Relaxed structures from a DFT study of interstitial O at the perfect basal screw dislocation in GaN (P63mc)

They can include metastable forms and reference structures, such as a clean host or a free molecule. Learned potentials proposed many of the starting structures, and made any amorphous part.

The defect in the perfect supercell (Ga288N288O, charge -2), relaxed in r2SCAN:
577
Lattice="16.5425 -15.5511 0 16.5425 15.5511 0 0 0 12.7345" pbc="T T T"
O 16.896 -14.65 -0.001
Ga 17.417 -12.97 1.532
Ga 32.28 0.076 1.48
N 11.934 -10.999 1.593
Ga 15.602 -10.354 1.604
Ga 21.183 -10.321 1.615
N 10.098 -8.413 1.591
N 15.605 -8.389 1.592
N 21.161 -8.373 1.612
Ga 11.939 -7.772 1.59
Ga 17.475 -7.827 1.565
Ga 22.99 -7.762 1.593
N 6.43 -5.83 1.59
N 11.939 -5.817 1.59
N 17.463 -5.841 1.589
N 22.991 -5.81 1.591
Ga 10.103 -5.184 1.59
Ga 15.629 -5.202 1.59
Ga 21.141 -5.198 1.585
Ga 26.663 -5.182 1.591
N 4.591 -3.243 1.589
N 10.103 -3.231 1.589
N 15.624 -3.24 1.591
N 21.144 -3.237 1.589
N 26.659 -3.231 1.591
Ga 6.423 -2.59 1.589
Ga 11.942 -2.596 1.59
Ga 17.463 -2.608 1.588
Ga 22.982 -2.598 1.59
Ga 28.503 -2.587 1.589
N 17.461 -0.651 1.59
N 6.424 -0.639 1.586
N 11.944 -0.643 1.59
N 22.978 -0.644 1.591
N 28.487 -0.638 1.594
Ga 4.574 0.012 1.588
Ga 10.104 -0.003 1.589
Ga 15.623 -0.015 1.589
Ga 21.14 -0.013 1.59
Ga 26.661 0.001 1.592
N 10.113 1.95 1.591
N 15.623 1.939 1.59
N 21.136 1.941 1.59
N 4.631 1.958 1.6
N 26.642 1.955 1.591
Ga 6.452 2.6 1.603
Ga 11.948 2.583 1.591
Ga 17.461 2.574 1.59
Ga 22.975 2.582 1.589
Ga 28.491 2.592 1.591
N 11.953 4.535 1.591
N 17.461 4.526 1.59
N 22.972 4.535 1.59
N 6.475 4.553 1.607
Ga 10.116 5.181 1.592
Ga 15.623 5.165 1.591
Ga 21.136 5.167 1.59
Ga 26.646 5.181 1.59
N 10.116 7.134 1.592
N 15.622 7.113 1.592
N 21.137 7.117 1.59
Ga 11.953 7.77 1.592
Ga 17.46 7.75 1.592
Ga 22.971 7.768 1.59
N 11.954 9.72 1.594
N 17.462 9.695 1.596
Ga 15.614 10.332 1.591
Ga 21.133 10.356 1.59
N 15.607 12.262 1.591
Ga 17.456 12.842 1.637
N 15.525 -13.506 1.672
N 17.404 -10.95 1.662
N 0.957 -0.832 1.717
N 31.274 -0.621 3.148
N 18.365 -13.627 3.156
Ga 14.66 -12.917 3.224
N 14.666 -10.962 3.212
N 20.222 -10.999 3.176
Ga 12.845 -10.353 3.19
Ga 18.369 -10.356 3.183
N 12.85 -8.397 3.185
N 18.39 -8.396 3.194
N 23.91 -8.408 3.187
Ga 9.183 -7.777 3.182
Ga 14.701 -7.774 3.183
Ga 20.221 -7.766 3.19
N 9.183 -5.823 3.182
N 14.698 -5.816 3.185
N 20.224 -5.811 3.186
N 25.743 -5.821 3.184
Ga 7.346 -5.186 3.182
Ga 12.863 -5.186 3.182
Ga 18.378 -5.199 3.175
Ga 23.904 -5.181 3.184
N 7.347 -3.233 3.18
N 12.862 -3.231 3.182
N 18.382 -3.238 3.181
N 23.903 -3.229 3.184
N 29.419 -3.231 3.181
Ga 3.672 -2.604 3.186
Ga 9.183 -2.593 3.181
Ga 14.704 -2.603 3.18
Ga 20.222 -2.606 3.18
Ga 25.744 -2.59 3.182
N 3.698 -0.654 3.192
N 9.187 -0.641 3.181
N 14.703 -0.648 3.181
N 20.22 -0.649 3.182
N 25.734 -0.639 3.183
Ga 1.844 -0.034 3.195
Ga 7.344 -0.001 3.179
Ga 12.865 -0.009 3.182
Ga 18.382 -0.016 3.181
Ga 23.9 -0.006 3.182
Ga 29.444 0.007 3.17
N 12.867 1.944 3.183
N 18.38 1.938 3.181
N 23.889 1.948 3.182
N 7.366 1.95 3.192
N 29.371 1.961 3.201
Ga 3.651 2.593 3.159
Ga 9.196 2.59 3.187
Ga 14.704 2.577 3.182
Ga 20.217 2.577 3.181
Ga 25.73 2.589 3.182
N 9.21 4.543 3.189
N 14.706 4.528 3.183
N 20.217 4.529 3.182
N 25.723 4.544 3.183
Ga 7.372 5.188 3.193
Ga 12.869 5.173 3.183
Ga 18.38 5.165 3.183
Ga 23.889 5.177 3.182
N 12.868 7.123 3.183
N 18.381 7.115 3.185
N 23.888 7.131 3.182
Ga 9.201 7.778 3.185
Ga 14.705 7.759 3.186
Ga 20.221 7.753 3.183
N 14.704 9.703 3.19
N 20.23 9.698 3.184
Ga 18.388 10.319 3.199
Ga 12.877 10.372 3.182
N 18.404 12.246 3.222
Ga 14.721 12.989 3.165
N 15.614 -13.591 4.784
Ga 17.455 -12.966 4.753
N 11.925 -10.999 4.781
N 17.459 -11.006 4.782
Ga 15.623 -10.359 4.778
Ga 21.134 -10.371 4.771
N 10.098 -8.411 4.775
N 15.623 -8.4 4.777
N 21.146 -8.413 4.777
Ga 11.939 -7.772 4.776
Ga 17.464 -7.773 4.773
Ga 22.98 -7.776 4.775
N 6.432 -5.83 4.774
N 11.939 -5.817 4.775
N 17.461 -5.815 4.776
N 22.983 -5.82 4.774
Ga 10.103 -5.184 4.774
Ga 15.622 -5.188 4.774
Ga 21.143 -5.185 4.775
Ga 26.663 -5.18 4.774
N 4.6 -3.243 4.777
N 10.104 -3.231 4.773
N 15.622 -3.232 4.774
N 21.144 -3.23 4.775
N 26.662 -3.229 4.774
Ga 6.429 -2.592 4.775
Ga 11.943 -2.596 4.773
Ga 17.463 -2.604 4.772
Ga 22.983 -2.595 4.774
Ga 28.506 -2.584 4.771
N 0.923 -0.652 4.793
N 6.439 -0.64 4.776
N 11.945 -0.643 4.773
N 17.461 -0.648 4.773
N 22.978 -0.642 4.774
N 28.499 -0.634 4.769
Ga 4.596 0.003 4.775
Ga 10.106 -0.003 4.773
Ga 15.623 -0.014 4.773
Ga 21.14 -0.011 4.773
Ga 26.664 -0.001 4.772
Ga 32.167 0.002 4.752
N 10.114 1.949 4.778
N 15.624 1.939 4.773
N 21.134 1.942 4.773
N 4.588 1.957 4.767
N 26.633 1.953 4.779
Ga 6.424 2.593 4.772
Ga 11.949 2.584 4.776
Ga 17.461 2.575 4.773
Ga 22.972 2.583 4.772
Ga 28.471 2.594 4.782
N 6.439 4.547 4.774
N 11.956 4.536 4.777
N 17.461 4.526 4.774
N 22.97 4.536 4.773
Ga 10.119 5.183 4.778
Ga 15.624 5.166 4.775
Ga 21.134 5.169 4.774
Ga 26.639 5.184 4.777
N 10.12 7.135 4.776
N 15.623 7.114 4.776
N 21.136 7.12 4.776
Ga 11.955 7.775 4.774
Ga 17.459 7.753 4.778
Ga 22.971 7.769 4.774
N 11.956 9.726 4.774
N 17.456 9.696 4.783
Ga 15.625 10.365 4.772
Ga 21.135 10.359 4.775
N 15.625 12.313 4.769
Ga 17.465 12.951 4.776
N 18.375 -13.596 6.365
Ga 14.706 -12.956 6.365
N 14.695 -10.996 6.366
N 20.222 -11.005 6.365
Ga 12.861 -10.366 6.365
Ga 18.376 -10.374 6.365
N 12.859 -8.407 6.365
N 18.383 -8.412 6.365
N 23.905 -8.413 6.365
Ga 9.182 -7.776 6.365
Ga 14.703 -7.773 6.365
Ga 20.22 -7.781 6.365
N 9.184 -5.822 6.366
N 14.698 -5.816 6.366
N 20.223 -5.822 6.365
N 25.742 -5.822 6.366
Ga 7.347 -5.186 6.366
Ga 12.862 -5.184 6.366
Ga 18.383 -5.188 6.365
Ga 23.903 -5.184 6.365
N 7.352 -3.234 6.365
N 12.862 -3.23 6.366
N 18.384 -3.232 6.365
N 23.904 -3.231 6.365
N 29.417 -3.231 6.366
Ga 3.673 -2.596 6.365
Ga 9.186 -2.593 6.365
Ga 14.703 -2.599 6.365
Ga 20.223 -2.598 6.365
Ga 25.745 -2.591 6.365
N 3.682 -0.644 6.365
N 9.192 -0.64 6.365
N 14.703 -0.645 6.365
N 20.219 -0.644 6.365
N 25.738 -0.639 6.366
N 31.254 -0.635 6.366
Ga 1.834 0.003 6.366
Ga 7.352 0.002 6.365
Ga 12.864 -0.009 6.366
Ga 18.381 -0.014 6.366
Ga 23.901 -0.005 6.366
Ga 29.42 0.004 6.366
N 12.869 1.943 6.365
N 18.379 1.939 6.365
N 23.883 1.947 6.365
N 7.35 1.955 6.365
N 29.399 1.96 6.365
Ga 3.666 2.59 6.365
Ga 9.187 2.591 6.365
Ga 14.706 2.577 6.365
Ga 20.217 2.576 6.365
Ga 25.72 2.589 6.365
N 9.196 4.544 6.365
N 14.707 4.528 6.366
N 20.217 4.528 6.366
N 25.716 4.544 6.365
Ga 7.353 5.183 6.365
Ga 12.873 5.178 6.366
Ga 18.38 5.164 6.366
Ga 23.885 5.178 6.366
N 12.872 7.129 6.366
N 18.382 7.112 6.366
N 23.887 7.132 6.366
Ga 9.197 7.776 6.365
Ga 14.709 7.77 6.366
Ga 20.216 7.762 6.366
N 14.708 9.719 6.366
N 20.218 9.712 6.366
Ga 12.875 10.371 6.366
Ga 18.378 10.355 6.366
N 18.384 12.302 6.365
Ga 14.716 12.968 6.365
N 15.614 -13.591 7.947
N 11.925 -10.999 7.95
N 17.459 -11.006 7.949
N 0.923 -0.652 7.938
Ga 28.471 2.594 7.95
N 17.456 9.696 7.948
Ga 17.455 -12.966 7.978
Ga 15.623 -10.359 7.953
Ga 21.134 -10.371 7.96
N 10.098 -8.411 7.956
N 15.623 -8.4 7.954
N 21.147 -8.413 7.954
Ga 11.939 -7.772 7.955
Ga 17.464 -7.773 7.958
Ga 22.98 -7.776 7.956
N 6.432 -5.83 7.957
N 11.939 -5.817 7.956
N 17.461 -5.815 7.955
N 22.983 -5.82 7.957
Ga 10.103 -5.184 7.958
Ga 15.622 -5.188 7.957
Ga 21.143 -5.185 7.956
Ga 26.663 -5.18 7.957
N 4.6 -3.243 7.954
N 10.104 -3.231 7.958
N 15.622 -3.232 7.957
N 21.144 -3.23 7.956
N 26.662 -3.229 7.957
Ga 6.429 -2.592 7.956
Ga 11.943 -2.596 7.958
Ga 17.463 -2.604 7.959
Ga 22.983 -2.595 7.957
Ga 28.506 -2.584 7.96
N 6.439 -0.64 7.955
N 11.945 -0.643 7.958
N 17.461 -0.648 7.958
N 22.978 -0.642 7.957
N 28.499 -0.634 7.962
Ga 4.596 0.003 7.956
Ga 10.106 -0.003 7.958
Ga 15.623 -0.014 7.958
Ga 21.14 -0.011 7.958
Ga 26.664 -0.001 7.959
Ga 32.167 0.002 7.98
N 10.114 1.949 7.953
N 15.624 1.939 7.958
N 21.134 1.942 7.958
N 4.588 1.957 7.964
N 26.633 1.953 7.952
Ga 6.424 2.593 7.959
Ga 11.949 2.584 7.955
Ga 17.461 2.575 7.958
Ga 22.972 2.583 7.959
N 6.439 4.548 7.957
N 11.956 4.536 7.954
N 17.461 4.526 7.957
N 22.97 4.536 7.958
Ga 10.119 5.183 7.953
Ga 15.624 5.166 7.957
Ga 21.134 5.169 7.957
Ga 26.639 5.184 7.954
N 10.12 7.135 7.955
N 15.623 7.114 7.955
N 21.136 7.12 7.955
Ga 11.955 7.775 7.957
Ga 17.459 7.753 7.953
Ga 22.971 7.769 7.957
N 11.956 9.726 7.957
Ga 15.625 10.365 7.96
Ga 21.135 10.359 7.956
N 15.625 12.313 7.962
Ga 17.465 12.951 7.955
Ga 14.66 -12.917 9.507
N 14.666 -10.962 9.519
Ga 12.845 -10.353 9.541
Ga 18.369 -10.356 9.548
N 12.85 -8.397 9.546
N 18.39 -8.396 9.537
N 23.91 -8.408 9.544
Ga 9.183 -7.777 9.549
Ga 14.701 -7.774 9.549
Ga 20.221 -7.766 9.541
N 9.183 -5.823 9.549
N 14.698 -5.816 9.546
N 20.224 -5.811 9.545
N 25.743 -5.821 9.547
Ga 7.346 -5.186 9.55
Ga 12.863 -5.186 9.549
Ga 23.904 -5.181 9.547
N 12.862 -3.231 9.55
N 23.903 -3.229 9.547
N 29.419 -3.231 9.55
Ga 3.672 -2.604 9.545
Ga 25.744 -2.59 9.549
N 3.698 -0.654 9.539
N 14.703 -0.648 9.55
N 20.22 -0.649 9.549
N 25.734 -0.639 9.548
Ga 1.844 -0.034 9.536
Ga 12.865 -0.009 9.55
Ga 23.9 -0.005 9.549
N 12.867 1.944 9.548
N 18.38 1.938 9.55
N 23.889 1.948 9.549
N 7.366 1.95 9.539
N 29.371 1.961 9.53
Ga 9.196 2.59 9.544
Ga 14.704 2.577 9.549
Ga 20.217 2.577 9.55
Ga 25.73 2.589 9.549
N 9.21 4.543 9.542
N 14.706 4.528 9.548
N 20.217 4.529 9.549
N 25.723 4.544 9.548
Ga 7.373 5.188 9.538
Ga 12.869 5.173 9.548
Ga 18.38 5.165 9.549
Ga 23.889 5.177 9.549
N 12.868 7.123 9.548
N 18.381 7.115 9.546
N 23.888 7.131 9.549
Ga 9.201 7.778 9.546
Ga 14.705 7.759 9.545
Ga 20.221 7.753 9.549
N 14.704 9.703 9.542
N 20.23 9.698 9.547
Ga 18.388 10.319 9.533
Ga 12.877 10.372 9.549
N 18.404 12.246 9.509
N 18.365 -13.627 9.575
N 20.222 -10.998 9.554
Ga 18.379 -5.199 9.556
N 7.347 -3.233 9.551
N 18.382 -3.238 9.55
Ga 9.183 -2.593 9.55
Ga 14.704 -2.603 9.551
Ga 20.222 -2.606 9.551
N 9.187 -0.641 9.55
N 31.274 -0.621 9.583
Ga 7.344 -0.001 9.552
Ga 18.382 -0.016 9.55
Ga 29.444 0.007 9.561
Ga 3.651 2.593 9.572
Ga 14.721 12.989 9.566
N 0.957 -0.832 11.014
N 15.526 -13.506 11.059
N 11.934 -10.999 11.138
N 17.404 -10.95 11.068
Ga 15.602 -10.354 11.127
Ga 21.183 -10.321 11.116
N 10.098 -8.413 11.14
N 15.605 -8.389 11.139
N 21.161 -8.373 11.119
Ga 11.939 -7.772 11.141
Ga 22.99 -7.762 11.138
N 6.43 -5.83 11.141
N 11.939 -5.817 11.141
N 17.463 -5.841 11.143
N 22.991 -5.81 11.141
Ga 10.103 -5.184 11.141
Ga 15.629 -5.202 11.142
Ga 21.141 -5.198 11.146
Ga 26.663 -5.182 11.14
N 4.591 -3.243 11.143
N 10.103 -3.231 11.142
N 15.624 -3.24 11.141
N 21.144 -3.237 11.142
N 26.659 -3.231 11.14
Ga 6.423 -2.59 11.142
Ga 11.942 -2.596 11.141
Ga 17.463 -2.608 11.143
Ga 22.982 -2.598 11.141
Ga 28.503 -2.587 11.142
N 17.461 -0.651 11.142
N 6.424 -0.639 11.145
N 11.944 -0.643 11.141
N 22.978 -0.644 11.14
N 28.487 -0.638 11.137
Ga 4.574 0.012 11.143
Ga 10.104 -0.003 11.142
Ga 15.623 -0.015 11.142
Ga 21.14 -0.013 11.141
Ga 26.661 0.001 11.139
N 10.113 1.95 11.139
N 15.623 1.939 11.141
N 21.136 1.941 11.141
N 4.631 1.958 11.131
N 26.642 1.955 11.14
Ga 6.452 2.6 11.128
Ga 11.948 2.583 11.14
Ga 17.461 2.574 11.141
Ga 22.975 2.582 11.142
Ga 28.491 2.592 11.14
N 11.953 4.535 11.14
N 17.461 4.526 11.141
N 22.972 4.535 11.141
N 6.475 4.553 11.124
Ga 10.116 5.181 11.139
Ga 15.623 5.165 11.14
Ga 21.136 5.167 11.141
Ga 26.646 5.181 11.141
N 10.116 7.134 11.139
N 15.622 7.113 11.139
N 21.137 7.117 11.141
Ga 11.953 7.77 11.139
Ga 17.46 7.75 11.139
Ga 22.971 7.768 11.141
N 11.954 9.72 11.137
N 17.462 9.695 11.135
Ga 15.614 10.332 11.14
Ga 21.133 10.356 11.141
N 15.607 12.262 11.14
Ga 17.456 12.842 11.095
Ga 17.417 -12.97 11.198
Ga 17.475 -7.827 11.165
Ga 32.28 0.076 11.251
Ga 14.705 -12.945 12.733
N 18.515 -12.818 12.732
N 14.686 -10.976 12.733
N 20.39 -10.882 12.733
Ga 18.411 -10.642 12.733
Ga 12.86 -10.363 12.733
N 18.393 -8.483 12.733
N 12.85 -8.403 12.733
N 23.905 -8.408 12.733
Ga 9.184 -7.778 12.733
Ga 14.697 -7.774 12.733
Ga 20.203 -7.821 12.733
N 9.183 -5.823 12.733
N 14.696 -5.815 12.733
N 20.225 -5.838 12.733
N 25.745 -5.823 12.733
Ga 7.346 -5.186 12.733
Ga 12.863 -5.185 12.733
Ga 18.384 -5.21 12.733
Ga 23.908 -5.179 12.733
N 7.346 -3.234 12.733
N 12.862 -3.23 12.733
N 18.384 -3.244 12.733
N 23.904 -3.227 12.733
N 29.405 -3.249 12.733
Ga 3.661 -2.609 12.733
Ga 9.182 -2.592 12.733
Ga 14.705 -2.607 12.733
Ga 20.221 -2.607 12.733
Ga 25.745 -2.589 12.733
N 31.214 -0.681 12.733
N 3.645 -0.632 12.733
N 9.185 -0.639 12.733
N 14.703 -0.65 12.733
N 20.22 -0.65 12.733
N 25.736 -0.638 12.733
Ga 1.732 -0.27 12.733
Ga 7.343 0.005 12.733
Ga 12.865 -0.01 12.733
Ga 18.382 -0.016 12.733
Ga 23.901 -0.007 12.733
Ga 29.423 -0.005 12.733
N 12.867 1.943 12.733
N 18.38 1.938 12.733
N 23.891 1.947 12.733
N 7.362 1.958 12.733
N 29.391 1.954 12.733
Ga 9.194 2.593 12.733
Ga 14.704 2.577 12.733
Ga 20.218 2.575 12.733
Ga 25.733 2.588 12.733
Ga 3.8 2.7 12.733
N 9.204 4.545 12.733
N 14.706 4.528 12.733
N 20.217 4.528 12.733
N 25.724 4.544 12.733
Ga 7.36 5.187 12.733
Ga 12.867 5.172 12.733
Ga 18.38 5.164 12.733
Ga 23.891 5.177 12.733
N 12.865 7.12 12.733
N 18.381 7.113 12.733
N 23.888 7.131 12.733
Ga 9.198 7.775 12.733
Ga 14.703 7.751 12.733
Ga 20.219 7.754 12.733
N 14.7 9.691 12.733
N 20.224 9.701 12.733
Ga 18.381 10.327 12.733
Ga 12.87 10.36 12.733
N 18.379 12.264 12.733
Ga 14.711 12.951 12.733
